At the r2SCAN+rVV10 level, LuTe2 (Immm, orthorhombic) shows an atomic volume of 28.8 A^3/atom.
According to HSE, Tl2PdI4 (P4/mmm) has a calculated minimum direct band gap of 1.46 eV.
At the r²SCAN level, HgBe3Te4 (I-42m, tetragonal) shows a mass per unit volume of 6.04 g cm⁻³, an E_compound − E_competing phases of 35 meV/atom and a cohesive energy of 2.98 eV per atom.
According to PBE against the same mixture, FeNi2P2 (P-4m2) (compare: mixture) has a PBE energy relative to the mixture of competing phases of 88 meV/atom.
At the HSE level, NaNbO2 (R3m, rhombohedral) shows a magnetization M of 0.00 μB/atom.
At the a calculation of effective masses (r2SCAN on HSE06's structure, without spin-orbit coupling) level, Bi2Si2O7 (C2/m, monoclinic) shows a mean hole effective mass m_h* of 1.03 m_0, a DOS effective mass of electrons m_de of 0.86 m_0, a minimum directional electron effective mass of 0.56 m_0, an effective electron mass m_n* in the direction of largest mass of 1.83 m_0, an energy separation to the next conduction band at the CBM of 2.27 eV and a hole DOS mass of 1.72 m_0.
According to HSE, Tc3O8F5 (P-1, triclinic) has a calculated band-gap energy of 3.52 eV.
At the r²SCAN level, FeZn2H6 (Fm-3m) shows a calculated Kane energy E_P of the lowest direct interband transition of 0.01 eV and a calculated offset of the absorption edge above E_g of 0.41 eV.
According to GGA-PBE, AgZnPS4 (I-4, tetragonal) has a mass per unit volume of 3.45 g cm⁻³, an E_compound − E_competing phases of -8 meV/atom and a cohesive energy of 3.14 eV per atom. In the lab, AgZnPS4 (orthorhombic, Pna21) shows a density of 3.829 g/cm³ (calculated from X-ray cell).
At the r2SCAN+rVV10 level, Rb2K2ZnSb2 (R-3m, rhombohedral) (element: Zn) shows a principal EFG component V_zz at Zn of -14.32 10²¹ V/m², a Zn quadrupolar asymmetry parameter η_Q of 0.00, a magnitude of C_Q for ⁶⁷Zn of 42.24 MHz and a highest zero-field nuclear quadrupole resonance (NQR) frequency of Zn-67 of 12.67 MHz.
At the r²SCAN level, Ca2HoTaO6 (P21/c, monoclinic) shows an ε_s of 31.0. In the lab, Ca(Ho0.5Ta0.5)O3 (alloy, perovskite, P21/c) shows a static permittivity of 28 (ceramic, microwave frequency).
According to r2SCAN+D4, AlTeBr7 (P213, cubic) has a ⁷⁹Br NQR frequency of 233.1 MHz.
At the r2SCAN, of the electrons alone, at long wavelengths level, KSeCN (R3m, rhombohedral) shows a birefringence Δn of 0.329 and an optical index n of 1.671.
At the r2SCAN+rVV10 level, Cs2HfTe3 (Cmcm) shows a ΔE_f of -1.09 eV per atom.
At the r²SCAN level, Cu2ZnS3 (P63/mmc, hexagonal) shows a mass per unit volume of 4.54 g cm⁻³, an E_compound − E_competing phases of 195 meV/atom, a cohesive energy of 3.35 eV per atom and a DOS at the Fermi level of 0.16 per eV per atom.
According to r2SCAN+rVV10, averaged at 300 K, ZrGeTe4 (Cmc21, orthorhombic) has a mean hole effective mass m_h* of 0.49 m_0.
At the GGA-PBEsol level, RbNa2TbCl6 (R3) shows a mass per unit volume of 2.94 g cm⁻³.
According to rev-vdW-DF2, Sb2TeSe2 (Cm) has a ΔE_f of -0.20 eV per atom.
At the HSE level, PbF2 (Fm-3m, cubic) shows a calculated band-gap energy of 5.73 eV. Measurements on it find a band gap of 5.0 eV (CaF2 type, approximate).
According to r2SCAN+rVV10, CrVO4-type TiPO4 (Cmcm) has a calculated Kane energy E_P of the lowest direct interband transition of 0.00 eV.
At the r²SCAN level, YSiB (Pmmm) shows a ΔE_f of -0.67 eV per atom.
At the r2SCAN+rVV10 level, SnSb4Te7 (P-3m1, trigonal) shows a magnetization M of 0.00 μB/atom.
According to r²SCAN, Li3GaAl2O6 (Pna21, orthorhombic) has an atomic volume of 10.3 A^3/atom.
According to r²SCAN, RuRhAs2 (P21/m, monoclinic) has an atomic volume of 15.4 A^3/atom.